| Crystal | Space group | System | Theory | Remark | Highest zone-center phonon frequency [cm-1] |
|---|---|---|---|---|---|
| ZrGeTe | P4/nmm | +2.4% uniaxial strain along [001] | r2SCAN+rVV10 | without LO-TO splitting | 236 |
| hcp Re | P63/mmc | +3% biaxial strain in the (11-20) plane | PET-OMat-S (machine-learned potential) | without LO-TO splitting | 108 |
| Cd2AsBr | P3m1 | +0.5% biaxial strain in the (0001) plane | PBEsol | without LO-TO splitting | 206 |
| ordered TiSi0.5Ge0.5 | C2/m, no. 12 | biaxially strained by +1% in the (001) plane | PBEsol | without LO-TO splitting | 343 |
| RbLiTa2O6 | P4/mmm, no. 123 | - | SevenNet-l3i5 (machine-learned potential) | without LO-TO splitting | 851 |
| TiSiO4 | F-43m, no. 216 | - | PBE | without LO-TO splitting | 1053 |
| CoPt2Cu | I-4m2, no. 119 | - | SevenNet-l3i5 (machine-learned potential) | without LO-TO splitting | 192 |
| BaCaZr2O6 | I-42m | - | rigid-ion Morse (force field) | without LO-TO splitting | 931 |